First-principles data

Task: estimate the DFT-r2SCAN result for the recoil ejection of Si(NH2) from the surface of Si(100)-(2×1), with one NH2 and one H on each dimer, and every NH2 on the same side of the row (whole Si(NH2) group kicked along the outward surface normal, 3 Si–Si bonds to the surface, group's Si atom 2.25 Å below the topmost atom, 1.18 nm² cell, 0 K) (remark: Bader's method divides the host's own bonds unreliably).
Answer: q(Si) of the kicked atom (Bader partitioning, before recoil) 0.86 e and pre-recoil average Bader net charge of the silicon atoms bonded to it 0.17 e

Task: estimate the r2SCAN-D4//ωB97X-D3(BJ) result for gaseous AlCl(NEt2) (name: chloro(diethylamido)aluminium) (remark: not checked against measurements).
Answer: first vertical ionization energy 7.83 eV, adiabatic ionization potential 6.51 eV, E(neutral) − E(anion) with both at the neutral equilibrium geometry 0.94 eV, adiabatic electron affinity EA_ad 1.56 eV and vertical detachment energy of the anion 2.00 eV

Q: What does r2SCAN ΔSCF on r2SCAN+rVV10 geometries give for a C atom (bonded to 3 H and C; 3.7 Å above the adsorbate-free surface's top heavy atom) of intact adsorbed Ru(EtCp)2 on Ir(111)-(2×2) with 0.25 ML of O in fcc sites (adsorbed at a surface density of 0.98 × 10¹⁴ per cm²) (remark: its lab check passed, but had no case like this; partly dissociated, with a bond stretched by over 18%; the hole is probably overscreened in this small cell)?
A: The C 1s core-level binding energy relative to EF (calibrated against one experimental peak) is 285.34 eV.

Q: What does ωB97M-V/C-PCM//B3LYP-D4 with no outer waters and a literature proton hydration energy give for the aqueous half-reaction [FeF4(H2O)2]⁻ + e⁻ ⇌ [FeF4]²⁻ + 2 H2O (remark: the same calculation in ωB97M-V/SMD missed its lab check)?
A: The E⁰ vs. standard hydrogen electrode is -0.28 V.